Simulation summary

Calculations on Al2MnHf [Cmcm] with DFT-r2SCAN yield a ⟨ε_2^inter⟩ (800–2500 nm) of 28.